First-principles data

crystal, space group, system, method, calculated band gap E_g [eV]
Co2Ag3Ir3, #38, -, HSE03, 0.00
In2Al2PAs3, #65, at 2 GPa, HSE06 hybrid DFT, 0.00